{"compound": "Li2CaGeSe2S2", "space_group": "Fmm2", "method": "PET-OMAD-S (machine-learned potential)", "heat of formation [eV/atom]": -1.16}